Calculated properties

| Crystal | Space group | Theory | Remark | Result | experiment |
|---|---|---|---|---|---|
| K4OBr2 | I4/mmm | hybrid DFT (HSE06) | - | computed minimum vertical gap between the valence and conduction bands 2.20 eV; computed electronic band gap E$_g$ with SOC included 2.19 eV | - |
| rhombohedral Na$_3$Tm$_3$TeSe$_8$ | #166 | hybrid DFT (HSE06) | 4f levels left out | computed minimum vertical gap between the valence and conduction bands 2.20 eV; computed electronic band gap E$_g$ with SOC included 1.93 eV; computed E$_g$^dir (with SOC) 2.13 eV | - |
| orthorhombic BaCd$_2$O$_3$ | #59 | hybrid DFT (HSE06) | - | computed minimum vertical gap between the valence and conduction bands 2.46 eV; computed electronic band gap E$_g$ with SOC included 1.73 eV | - |
| tetragonal CsTlCl$_3$ | #87 | hybrid DFT (HSE06) | - | computed minimum vertical gap between the valence and conduction bands 2.38 eV; computed electronic band gap E$_g$ with SOC included 1.77 eV; computed E$_g$^dir (with SOC) 2.37 eV | CsTlCl3 (perovskite): optical gap = 2.5 eV (approximate) |